Calculated properties

At the LDA level, In<sub>5</sub>N<sub>2</sub>As<sub>3</sub> (C2) (biaxially strained by -1.5% in the (001) plane, cell otherwise fixed) shows a ΔE vs. the undeformed cell of 5.929 meV atom⁻¹ and a direction-averaged in-plane stress σ<sub>ip</sub> (positive for tension) of -3.017 GPa.

At the PBE level, A-type yttrium oxide ((11-20) biaxial strain, ε = +3%) shows a ΔE vs. the undeformed cell of 14.09 meV atom⁻¹ and a direction-averaged in-plane stress σ<sub>ip</sub> (positive for tension) of 5.573 GPa.

At the PET-OMat-S (machine-learned potential) level, Sc2InAlN4 (Pmmm) (+0.75% biaxial strain in the (001) plane) shows a ΔE vs. the undeformed cell of 1.625 meV atom⁻¹ and a direction-averaged in-plane stress σ<sub>ip</sub> (positive for tension) of 3.068 GPa.

According to PBEsol, ordered AlP<sub>0.25</sub>As<sub>0.75</sub> (Amm2) ((001) biaxial strain, ε = +1.5%) has a ΔE vs. the undeformed cell of 3.370 meV atom⁻¹ and a direction-averaged in-plane stress σ<sub>ip</sub> (positive for tension) of 1.604 GPa.

According to PET-MAD-S 1.6 (machine-learned potential), ordered Hf<sub>0.2</sub>Zr<sub>0.8</sub>N (I4/m) (uniaxial strain ε = -1.5% along [001]) has a ΔE vs. the undeformed cell of 4.217 meV atom⁻¹ and a uniaxial stress (+ tensile, − compressive) of -7.625 GPa.

According to MACE-MPA-0 (machine-learned potential), W3MoB8 (P3m1) (+1.6% uniaxial strain along [0001], other dimensions held) has a ΔE vs. the undeformed cell of 4.373 meV atom⁻¹ and a uniaxial stress (+ tensile, − compressive) of 9.232 GPa.

According to PET-OMAD-S+D3(BJ) (machine-learned potential), CaMgNH (I4<sub>1</sub>md) ((100) biaxial strain, ε = -1.5%) has a ΔE vs. the undeformed cell of 3.013 meV atom⁻¹ and a direction-averaged in-plane stress σ<sub>ip</sub> (positive for tension) of -2.813 GPa.

According to MACE-MPA-0 (machine-learned potential), Cu2FeSnS4 (Fmm2) (+1.5% uniaxial strain along [100]) has a ΔE vs. the undeformed cell of 0.887 meV atom⁻¹ and a uniaxial stress (+ tensile, − compressive) of 0.945 GPa.